Simulation summary

[r²SCAN] interstitial H near the interface of Al2O3 on Al0.25Ga0.75N(0001), 4.8 Å into the amorphous Al2O3 from interface 1, the Ga face, (0001), of Al0.25Ga0.75N against Al2O3, bonded to 1 O at charge +1, bonded to 1 Al at charge -1 (remark: one site in one model; a metastable level in HSE06; the H stays a proton, with its electrons on the stack's own atoms; the same calculation in HSE06 missed its lab check): thermodynamic charge transition level ε(0/-1) referenced to the Al0.25Ga0.75N valence band maximum = 1.24 eV